DFT results

Calculations on the (010) facet of monoclinic Sn₄AgAuNi₂ (C2/m) (6.1 Å thick layer) with DFT-PBEsol yield a work function of 4.3 eV.
With DFT-r2SCAN, we obtain for the (112̄0) facet of rhombohedral Al₂Cu₄Ni (R3m) (5.3 Å thick layer) a work function of 4.2 eV.
Calculations on the (010) facet of orthorhombic Ba₄SbS₂ (Cmcm) (14.6 Å thick layer) with r²SCAN+D4 yield a density of states within about 0.2 eV of the Fermi level of 0.569 states/eV per atom.
With DFT-HSE06, we obtain for the neutral Sc_Ga defect in tetragonal GaCo₂Sc₃ (P4/mmm) (periodic cell with 24 atoms) a density of states within about 0.4 eV of the Fermi level of 0.364 states/eV per atom, a spin polarisation near the Fermi level of 41.78 % and a largest spin moment on one atom of 1.505 μB.
Calculations on CuPd4O8 (R3m) with DFT-r2SCAN yield a density of states within about 0.4 eV of the Fermi level of 0.386 states/eV per atom, a spin polarisation near the Fermi level of 13.76 %, a highest zone-centre vibration of the computed cell of 576.0 cm⁻¹, a largest spin moment on one atom of 0.787 μB and an energy of mixing from Cu5O8 and Pd5O8 in the F-43m structure of -7.046 meV/atom.
With DFT-HSE06, we obtain for the (11-20) surface of PtAuAg2 (P-6m2) (8.4 Å film) a computed band gap of 0.0 eV.
With vdW-DF, we obtain for TiNbCo4Al2 (P-4m2) a density of states within about 0.4 eV of the Fermi level of 0.866 states/eV per atom.
With DFT-PBEsol, we obtain for the (10-11) surface of Ti4Mo3 (R-3m) (11.3 Å film) a work function of 3.3 eV.
Calculations on the (112̄0) facet of trigonal TlRbS (P3m1) (10.7 Å thick layer) with DFT-PBEsol yield a computed band gap of 1.6 eV.
Calculations on tetragonal Zn₄CdSSe₄ (I4̄m2) with r²SCAN+SOC yield a hole mass (harmonic mean over directions) of 0.298 m_e.
With DFT-HSE06, we obtain for hexagonal SnAl₃Ga₂Ba₅ (P6̄m2) an elastic constant C33 of 66.43 GPa, an elastic constant C44 of 22.25 GPa and a Poisson's ratio (Hill average) of 0.204.
Calculations on the Cr_Nb defect in cubic pyrochlore calcium pyroniobate (1-in-8 replacement) with DFT-r2SCAN yield a net spin moment of the cell of 1 μB.
With DFT-PBEsol, we obtain for hexagonal Ni₃ZrSi₂ (P6/mmm) a density of states within about 0.4 eV of the Fermi level of 0.829 states/eV per atom, a spin polarisation near the Fermi level of -2.41 % and a largest spin moment on one atom of 0.153 μB.
With r²SCAN+D3(BJ), we obtain for the (11-20) surface of V4GaGeC2 (P-6m2) (5.9 Å film) a work function of 4.0 eV.
With DFT-PBEsol, we obtain for hexagonal Al₃Cu₃Ni₂ (P6̄2m) a volume of 12 Å³ per atom.
With DFT-PBEsol, we obtain for the (112̄0) facet of CuPt-ordered In₀.₅Ga₀.₅Sb (6.7 Å thick layer) a computed band gap of 0.0 eV. As measured, bulk In0.5Ga0.5Sb (alloy, F-43m) has a band gap of 0.43 eV.